Computed values

- F6HgRb4 in R-3c: DFT (r2SCAN) minimum Hg–F interatomic distance 2.32 Å, minimum Rb–F interatomic distance 2.75 Å
- Br2ClKMn in P4/mmm: r2SCAN+U+rVV10 minimum Mn–Cl interatomic distance 2.47 Å, minimum Mn–Br interatomic distance 2.67 Å, minimum K–Br interatomic distance 3.64 Å
- FeNi3P2 in Ibam: DFT (r2SCAN) minimum Ni–P interatomic distance 2.13 Å, minimum Fe–P interatomic distance 2.17 Å
- C14H12ClNO2 in P-1: r2SCAN+rVV10 minimum C–Cl interatomic distance 1.74 Å